{"compound": "reaction MoCp(CO)2(NO)(g) → Mo(s) + 1/2 C2H4(g) + C2H2(g) + HCN(g) + 3 CO(g)", "method": "r²SCAN+rVV10//rev-vdW-DF2", "remark": "this method missed its lab check, putting depositions too far uphill", "reaction energy (electronic) [eV]": 5.58, "Gibbs free energy of reaction at 200 °C and 1 bar partial pressure of each gas [eV]": 1.87, "Gibbs free energy of reaction at 300 °C and 1 bar partial pressure of each gas [eV]": 1.17, "Gibbs free energy of reaction at 400 °C and 1 bar partial pressure of each gas [eV]": 0.47}